Computed values

Calculations on an interstitial Ge atom in hydrogenated amorphous carbon (a-C:H) containing 36 at.% H (+1 charge state, Fermi level at the middle of the gap, averaged over supercells using the most stable site in each) with PBEsol on r²SCAN geometries (remark: not checked against measurements; the glass is a bond-switching model; charge or spin leaves the guest in some cells; the glass settled further in some cells) yield a dissolution energy relative to bulk Ge of 3.26 eV and a formation energy with μ_Ge set to the energy of an isolated Ge atom of -0.89 eV. Calculations on CdTe (F-43m) with Li on 3.12% of the Cd sites (4.5×10²⁰ cm⁻³) (periodic array of neutral dopants, at the undoped r2SCAN+rVV10 lattice, no spin-orbit coupling) with LAK on r²SCAN geometries (remark: not checked against measurements) yield a distance of E_F below the VB edge of 0.121 eV and a depth of the Fermi level below the CBM of 1.588 eV. With harmonic transition-state theory on RPBE//rev-vdW-DF2, we obtain for the reaction ZrCp2Cl2* + Al(CH3)2* → ZrCp2Cl* + Al(CH3)2Cl* on Al-terminated D023-ZrAl3(110) (remark: only an estimate, as no saddle converged) a log10 k_fwd (s⁻¹ per site, unit coverages) at 200 °C of 5.2, a log10 k_fwd (s⁻¹ per site, unit coverages) at 300 °C of 6.4, a log10 k_fwd (s⁻¹ per site, unit coverages) at 400 °C of 7.3 and a log10 of the site-normalized backward rate constant in s⁻¹ at unit coverages, 300 °C of 4.9. With rev-vdW-DF2, we obtain for the band of the antisymmetric Ti-N stretch of N bonded to two C, Ru and Ti (mixed with the skeletal bend at N bonded to two C, Ru and Ti; one mode per cell) at the reacting site after the step Ti(NMe2)4 → Ti(NMe2)3* + NMe2* on pristine Ru(0001) slab (1.0 nm² supercell) (remark: the product may have lower forms) an average bond length for the stretching mode of 2.044 Å. Calculations on an In atom (bonded to 5 O; 2.97 Å from the defect) at interstitial H (charge +1; as a hydroxyl; nearest metals Ga at 2.3 Å, Zn at 2.3 Å, Zn at 2.7 Å, Ga at 2.8 Å and In at 3.0 Å) in amorphous InGaZnO4 with a low mass density of 5.53 g cm⁻³ with r2SCAN (remark: such values missed their lab check, which had only other elements; a learned potential made the glass) yield a ¹¹⁵In C_Q of -50 MHz and a η (EFG) of 0.59. Calculations on the gas-phase dissociative electron attachment e⁻ + IrCp(NCMe) → Ir(NCMe)⁻ (rearranged) + Cp (NCMe: acetonitrile) with PBE0-D3(BJ)//ωB97X-D3(BJ) (remark: not checked against measurements; a ground state's spin is unsure) yield a 0 K thermochemical limit for the reaction of 3.60 eV. With RPBE ΔSCF on r²SCAN+rVV10 geometries, we obtain for a C atom (in C4H10AlO; bonded to 3 H and Al) of the adsorbed product of the step N-H* + AlMe2(OiPr) → N-AlMe(OiPr)* + CH4 on NH-terminated TiN(111) (1 ML of NH on the sites of the next N layer) (coverage = 1.08/nm2) (remark: its lab check passed, but had no case like this; an idealized termination; the product may have lower forms; the hole is probably overscreened in this small cell) a C 1s binding energy (referenced to the Fermi level, calibrated to one measured line) of 284.19 eV. Calculations on the reaction Zr* + 4 F* + 3 HCl(g) → Zr vacancy + ZrFCl3(g) + 3 HF(g) at a top Zr atom (originally bonded to 6 F; already out on the surface, 6.4 Å from its lattice site) on m-ZrO2(-111) fluorinated to 18.0 F per nm² (rebuilt surface geometry, in-plane cell area 1.33 nm²) with RPBE//r²SCAN+rVV10 (remark: r2SCAN+rVV10 missed its lab check on which materials etch; the surface has many rebuilt forms, and lower ones may exist; the surface is metastable, as it has a lower form) yield a total reaction energy per atom removed of 1.62 eV. With rev-vdW-DF2//r²SCAN+rVV10, we obtain for the ligand transfer Cl* + HBr → Br* + HCl, which hands Br to a top Ni atom (originally bonded to 5 Cl) on NiCl2(10-14) surface (surface unit cell of 1.44 nm²) (remark: not checked against measurements) a ΔE_ads before reaction (negative if bound) of -0.32 eV, a reaction energy from the separated reactants to the separated products of -0.14 eV and a reaction energy before product desorption, relative to the separated reactants of 0.64 eV. Calculations on an O atom (bonded to 1 In and 2 Zn at 1.84 to 2.13 Å) in amorphous InGaZnO_x (In/Ga/Zn molar ratio 1/1/4) (non-defective cell, melt-quench realization 5) with r²SCAN with semicore states (remark: such values missed their lab check; a learned potential made the glass) yield a C_Q(¹⁷O) of 5.37 MHz. Calculations on the Ti_Hf-Ca_Hf associate in m-HfO2 (charge -1, spin 1/2, about C1 symmetry, nucleus: Hf with 7 O at 2.02 to 2.28 Å, 2.15 Å from the atom with the most spin) with r²SCAN on HSE06 geometries (remark: this charge is never the stable one; the isotropic part lacks core polarization) yield an isotropic hyperfine coupling constant of ¹⁷⁷Hf of -11.1 MHz and a ¹⁷⁷Hf anisotropic hyperfine parameter b (A∥ = a + 2b) of 0.92 MHz. Calculations on a Ga atom (bonded to 5 O at 1.88 to 2.15 Å) in amorphous InGaZnO_x (In/Ga/Zn molar ratio 1/4/1) (non-defective cell, melt-quench realization 7) with r²SCAN with semicore states (remark: such values missed their lab check; a learned potential made the glass; the sign means little, as η is near 1) yield a ⁷¹Ga QCC (C_Q) of 20.3 MHz.